At the r2SCAN level, Sr₄GaSi₃ (Pmm2) (+0.5% uniaxial deformation along [001]) shows a density of states within about 0.2 eV of the Fermi level of 0.270 states/eV per atom, an energy relative to the unstrained cell of 0.122 meV/atom and a uniaxial stress, positive in tension of 0.317 GPa.

At the BLYP level, CuAuAgIn (F-43m) (at the lattice parameters of PdAuAgIn) shows a density of states within about 0.2 eV of the Fermi level of 0.308 states/eV per atom and a mean Fermi velocity of 11.78 10⁵ m/s.

According to PBEsol, Zr₂CoNiSi₂ (C2/m) (-0.75% uniaxial deformation along [100]) has a density of states within about 0.2 eV of the Fermi level of 0.558 states/eV per atom, an energy relative to the unstrained cell of 0.689 meV/atom and a uniaxial stress, positive in tension of -2.190 GPa.

According to rSCAN, chromium orthovanadate (CrVO₄) (Cmmm) (remark: doubtful) has a density of states within about 0.2 eV of the Fermi level of 0.319 states/eV per atom, a spin polarisation near the Fermi level of 99.99 % and a largest spin moment on one atom of 2.538 μB. When CrVO4 (CrVO4 type, Cmcm) is measured, the ordered moment is 2.1 μB (for Cr, neutron diffraction).

At the r2SCAN level, InIrLi₂ (I4/mmm) (remark: doubtful) shows a density of states within about 0.2 eV of the Fermi level of 0.339 states/eV per atom and a mean Fermi velocity of 7.827 10⁵ m/s.

According to rev-vdW-DF2, TaSb (P2₁3) has a density of states within about 0.2 eV of the Fermi level of 0.750 states/eV per atom.

According to PBEsol, TiFe₂CoNi (P4mm) (at the lattice parameters of MnFe₂CoNi) has a density of states within about 0.2 eV of the Fermi level of 1.272 states/eV per atom, a spin polarisation near the Fermi level of 16.00 % and a largest spin moment on one atom of 2.220 μB.

According to OFR2, WV₂C (Cmcm) (uniaxial [100] strain of +3%, laterally clamped) has a density of states within about 0.2 eV of the Fermi level of 0.486 states/eV per atom.